Calculated properties

Calculations on BaTaF7 (space group Pa-3) with r2SCAN yield a C11 of 76.6 GPa, a C12 of 40.2 GPa and a C44 of 32.9 GPa.
Calculations on Mg2HfTiN4 (space group P2/m) with r2SCAN yield a C11 of 483 GPa, a C12 of 102 GPa, a C13 of 69.9 GPa, a C22 of 479 GPa, a C23 of 71.0 GPa and a C33 of 411 GPa.
With r²SCAN+U, we obtain for MgV3O8 (space group C2/c) a C11 of 192 GPa, a C12 of 110 GPa, a C13 of 69.5 GPa, a C22 of 191 GPa, a C23 of 60.3 GPa and a C33 of 135 GPa.
With r2SCAN, we obtain for InAl2SnS6 (space group C2/c) a C44 of 30.6 GPa, a C55 of 33.7 GPa, a C66 of 21.6 GPa, a C15 of 2.9 GPa, a C25 of 4.9 GPa and a C35 of -11.0 GPa.